Compound, System, Functional, Remark, Result
"film of 4 WS2 monolayers stacked AbA, BcB, CaC, AcA from bottom to top", "stacking order: bottom → top, anions: uppercase", r2SCAN+rVV10, not checked against measurements, valence band maximum relative to the vacuum above (at Γ) -5.378 eV; share of the valence band maximum on layer 1 from the bottom 6 %; share of the valence band maximum on layer 2 from the bottom 34 %; share of the valence band maximum on layer 3 from the bottom 46 %; share of the valence band maximum on layer 4 from the bottom 14 %; conduction band minimum relative to the vacuum above (at K) -4.097 eV
parallel bilayer of HfS2 on H-MoTe2 in AbA BcA stacking, "atomic planes listed from the bottom, A/B/C for anions, layers strained to share one in-plane unit cell", optB86b-vdW, "not checked against measurements; rough, as the gap is nearly or fully closed", valence band maximum relative to the vacuum above -5.399 eV; conduction band minimum relative to the vacuum above -5.389 eV
a parallel bilayer of SnS2 on GaS in AbbA BcA stacking, "sites lettered from the bottom, anions in capitals, strained to a common lattice", rev-vdW-DF2, not checked against measurements, valence band maximum relative to the vacuum above -6.351 eV; conduction band minimum relative to the vacuum above -5.401 eV
a 6-layer stack of WSe2 in AbA BcB AbA BcB AbA BcB stacking, "sites lettered from the bottom, anions in capitals", optB86b-vdW, not checked against measurements, valence band maximum relative to the vacuum above -5.062 eV; conduction band minimum relative to the vacuum above -4.000 eV
a bilayer of H-MoSTe (S-Mo-Te from the bottom) on WSe2 in AbA CbC stacking, "sites lettered from the bottom, anions in capitals, strained to a common lattice", DFT (LDA), not checked against measurements, valence band maximum relative to the vacuum above -3.846 eV; conduction band minimum relative to the vacuum above -3.551 eV
bilayer α-In2Se3 with oppositely polarized layers (tetrahedral sides inward) in AcBbA BcCaB registry, "anion sites in capitals, lowest plane first, at a biaxial strain of -2%", optB86b-vdW, "not checked against measurements; a layer's own planes slip at some shifts, so it may keep its form only by symmetry", valence band maximum relative to the vacuum above -6.303 eV; conduction band minimum relative to the vacuum above -5.807 eV
bilayer of MoSSe (S-Mo-Se from the bottom) on MoSSe (Se-Mo-S from the bottom) in AbA BaB stacking, "stacking order: bottom → top, anions: uppercase", optB86b-vdW, not checked against measurements, valence band maximum relative to the vacuum above -4.860 eV; conduction band minimum relative to the vacuum above -3.878 eV
3-layer stack of WSi2N4 in AbBcBbA CaAbAaC AbBcBbA stacking, "stacking order: bottom → top, anions: uppercase", r2SCAN+rVV10, not checked against measurements, valence band maximum relative to the vacuum above (at Γ) -5.055 eV; share of the valence band maximum on layer 1 from the bottom 6 %; share of the valence band maximum on layer 2 from the bottom 88 %; share of the valence band maximum on layer 3 from the bottom 6 %; conduction band minimum relative to the vacuum above (at K) -2.960 eV; share of the conduction band minimum on layer 1 from the bottom 50 %
"a stack of MoS2, WS2 and MoS2 (bottom to top) in AbA BcB CaC stacking", "sites lettered from the bottom, anions in capitals, strained to a common lattice", optB86b-vdW, not checked against measurements, valence band maximum relative to the vacuum above -5.532 eV; conduction band minimum relative to the vacuum above -4.480 eV
AbA CaC AcA configuration of a MoSe2/WSe2/MoSe2 heterostack (bottom → top), "atomic planes listed from the bottom, A/B/C for anions, layers strained to share one in-plane unit cell", DFT (LDA), not checked against measurements, valence band maximum relative to the vacuum above -5.167 eV; conduction band minimum relative to the vacuum above -4.202 eV
"van der Waals stack of 5 MoS2 sheets in the order AbA, BaB, AcA, BaB, AbA", "stacking order: bottom → top, anions: uppercase", rev-vdW-DF2 with spin-orbit coupling, not checked against measurements, valence band maximum relative to the vacuum above (at Γ) -5.500 eV; share of the valence band maximum on layer 1 from the bottom 4 %; share of the valence band maximum on layer 2 from the bottom 24 %; share of the valence band maximum on layer 3 from the bottom 45 %; share of the valence band maximum on layer 4 from the bottom 24 %; share of the valence band maximum on layer 5 from the bottom 4 %
4-layer stack of BN in Ab Bc Ca Ab stacking, "stacking order: bottom → top, anions: uppercase", optB86b-vdW, not checked against measurements, valence band maximum relative to the vacuum above -5.577 eV; conduction band minimum relative to the vacuum above -1.543 eV
an antiparallel bilayer of InSe in AbbA BaaB stacking, "sites lettered from the bottom, anions in capitals", r2SCAN+rVV10, not checked against measurements, valence band maximum relative to the vacuum above (at 0.15 of the way from Γ to K) -5.961 eV; share of the valence band maximum on layer 1 from the bottom 50 %; share of the valence band maximum on layer 2 from the bottom 50 %; conduction band minimum relative to the vacuum above (at Γ) -4.412 eV; share of the conduction band minimum on layer 1 from the bottom 50 %; share of the conduction band minimum on layer 2 from the bottom 50 %
"stack of α-In2Se3-type Ga2Se3 (fourfold side up), α-In2Se3-type Ga2Se3 (fourfold side down) and α-In2Se3-type Ga2Se3 (fourfold side down) (bottom to top) in AcBbA BaAcB AbBcA stacking", "stacking order: bottom → top, anions: uppercase", DFT (LDA), "not checked against measurements; rough, as the gap is nearly or fully closed", valence band maximum relative to the vacuum above -6.173 eV; conduction band minimum relative to the vacuum above -6.174 eV
ML InSe/ML Ga2Te3 vdW heterostructure (Ga2Te3 in the polar α-In2Se3 phase), "1×1 top layer, 1×1 polar bottom layer strained to fit, its intrinsic dipole pointing to InSe above its fourfold side", HSE06 on r2SCAN+rVV10 geometries, not checked against measurements, valence band maximum relative to the vacuum above (at 0.26 of the way from Γ to M) -4.434 eV; share of the valence band maximum on layer 1 from the bottom 100 %; share of the valence band maximum on layer 2 from the bottom 0.00 %; conduction band minimum relative to the vacuum above (at Γ) -4.058 eV; share of the conduction band minimum on layer 1 from the bottom 12 %; share of the conduction band minimum on layer 2 from the bottom 88 %
"0°-aligned MoSe2/MoSe2 bilayer (bottom layer AbA, top layer BcB)", "out-of-plane pressure of 1 GPa, stacking labeled bottom to top, anions in uppercase", HSE06 on r2SCAN+rVV10 geometries, not checked against measurements, valence band maximum relative to the vacuum above (at Γ) -5.517 eV; share of the valence band maximum on layer 1 from the bottom 47 %; share of the valence band maximum on layer 2 from the bottom 53 %; conduction band minimum relative to the vacuum above (at K) -3.880 eV; share of the conduction band minimum on layer 1 from the bottom 100 %; share of the conduction band minimum on layer 2 from the bottom 0.00 %